First-principles data

* Ru in place of one Cu atom 2.5 Å below the Cu(110) surface: r²SCAN+rVV10 on rescaled rev-vdW-DF2 geometries (remark: the same calculation in rev-vdW-DF2 missed its lab check on pure metals) substitution energy (Ru taken from solid Ru, Cu returned to solid Cu) 1.17 eV, segregation energy (from the like site 3.7 Å deep, negative if this site is favored) 0.22 eV